DFT results

Formula, Symmetry, Case, Theory, Remark, Electron affinity χ [eV]
GdRuO4, P21/c, "(001) surface, 3.6 Å film", hybrid DFT (HSE06), not the ground state, 4.1